DFT results

AlTa$_{3}$ in Cmcm
functional: r2SCAN
ε″ (interband, 0.5 eV): 77
ε″ (interband, 0.75 eV): 50
ε″ (interband, 1 eV): 44
ε″ (interband, 1.25 eV): 40
ε″ (interband, 1.5 eV): 34
ε″ (interband, 2 eV): 25

Ru$_{5}$Nb$_{2}$Si in Pbam
functional: r2SCAN
ε″ (interband, 3 eV): 36
ε″ (interband, 5 eV): 14

RhSmSi$_{3}$ in I4mm
functional: r2SCAN
ε″ (interband, 3 eV): 18
ε″ (interband, 5 eV): 9.0

Ga$_{4}$Pt$_{2}$Zr$_{3}$ in C2/m
functional: r2SCAN
ε″ (interband, 3 eV): 16
ε″ (interband, 5 eV): 12

In$_{2}$Rh$_{3}$Mn in P$\bar{3}$m1
functional: r2SCAN
ε″ (interband, 0.5 eV): 23
ε″ (interband, 0.75 eV): 27
ε″ (interband, 1 eV): 30
ε″ (interband, 1.25 eV): 25
ε″ (interband, 1.5 eV): 21
ε″ (interband, 2 eV): 18

Ir$_{3}$YP in I4mm
functional: r2SCAN
ε″ (interband, 3 eV): 15
ε″ (interband, 5 eV): 8.0

LaPdSn5 in P4/mmm
functional: r2SCAN
ε″ (interband, 3 eV): 14
ε″ (interband, 5 eV): 5.6

Sr2PdAl2 in C2/c
functional: r2SCAN
ε″ (interband, 0.5 eV): 57
ε″ (interband, 0.75 eV): 31
ε″ (interband, 1 eV): 30
ε″ (interband, 1.25 eV): 29
ε″ (interband, 1.5 eV): 20
ε″ (interband, 2 eV): 15

Zn$_{17}$Sm$_{2}$ in R$\bar{3}$m
functional: r2SCAN
ε″ (interband, 0.5 eV): 81
ε″ (interband, 0.75 eV): 60
ε″ (interband, 1 eV): 44
ε″ (interband, 1.25 eV): 31
ε″ (interband, 1.5 eV): 29
ε″ (interband, 2 eV): 29

AlZn$_{3}$Y$_{2}$ in Cm
functional: r2SCAN
ε″ (interband, 0.5 eV): 67
ε″ (interband, 0.75 eV): 44
ε″ (interband, 1 eV): 35
ε″ (interband, 1.25 eV): 27
ε″ (interband, 1.5 eV): 25
ε″ (interband, 2 eV): 14

CrV$_{3}$Nb$_{2}$ in R$\bar{3}$m
functional: r2SCAN
ε″ (interband, 3 eV): 19
ε″ (interband, 5 eV): 13

MgAu2Zn2Ga2 in C2/m
functional: r2SCAN
ε″ (interband, 3 eV): 12
ε″ (interband, 5 eV): 3.5